DFT results

With r2SCAN meta-GGA, we obtain for an O vacancy with added 2 F near the interface of amorphous HfO2 on amorphous In2O3 (6.5 Å into the amorphous In2O3 from interface 1) (remark: one site in one model; a lower structure may be missing; its depth differs with its charge; not checked against measurements) a binding energy (positive if bound) relative to 2 separate atoms of interstitial F 5.8 Å into the amorphous In2O3 (Fermi level at the VBM of amorphous In2O3) of 2.51 eV.